First-principles data

At the r2SCAN+rVV10 level, Eu2GeI6 (P-31m, no. 162) shows a shortest Ge–I distance of 3.03 Å and a shortest Eu–I distance of 3.22 Å.
At the r2SCAN level, La2RhZn2 (C2/m, no. 12) shows a nearest-neighbour spacing d(Zn–Zn) of 2.53 Å, a shortest Rh–Zn distance of 2.60 Å and a shortest La–Rh distance of 2.90 Å.
According to r2SCAN+U, NiMn3Cm4O12 (P-1, no. 2) has a shortest Mn–O distance of 1.90 Å, a shortest Ni–O distance of 2.03 Å and a minimum Cm–O interatomic distance of 2.32 Å.
According to r2SCAN, CaAg8Zn4 (I4/mmm) has a nearest-neighbour spacing d(Zn–Zn) of 2.60 Å, a shortest Ag–Zn distance of 2.69 Å, a nearest-neighbour spacing d(Ag–Ag) of 2.82 Å and a shortest Ca–Ag distance of 3.25 Å.
According to r2SCAN+rVV10, C10H6F2N4 (P-1, no. 2) has a shortest H–N distance of 1.02 Å, a shortest C–H distance of 1.09 Å, a shortest C–N distance of 1.16 Å, a shortest C–F distance of 1.34 Å and a nearest-neighbour spacing d(C–C) of 1.36 Å.
At the r2SCAN level, Y6In2C (Fm-3m, no. 225) shows a shortest Y–C distance of 2.40 Å and a shortest Y–In distance of 3.47 Å.
According to r2SCAN+rVV10, Ba3UZrS6 (R-3c, no. 167) has a shortest Zr–S distance of 2.60 Å, a shortest U–S distance of 2.81 Å and a shortest Ba–S distance of 3.13 Å.
At the r2SCAN level, Fe4Ni7Ir (P-1, no. 2) shows a shortest Fe–Ni distance of 2.44 Å, a nearest-neighbour spacing d(Ni–Ni) of 2.46 Å and a shortest Ni–Ir distance of 2.53 Å.